First-principles data

formula  space group  system  theory  remark  result
Ge–O bond cleavage in Ge(OH)3-OGe(OH)3 (a cluster model of GeO2) by HF in aqueous solution  -  associative attack at 1 molar etchant, with 6 more water molecules included explicitly  ωB97M-V/C-PCM//B3LYP-D4  this method missed its lab check; the change with temperature is unreliable  log10 of the Eyring rate per bond in s⁻¹ (80 °C, 1 mol/L of etchant) 7.6
CdSe (cadmium selenide)  P63mc  B4 structure, tensile axis ∥ [0001], uniaxial stress state  DFT (r2SCAN)  on a k-mesh that may miss the band edges  theoretical band gap (at 20% tensile strain) 0.69 eV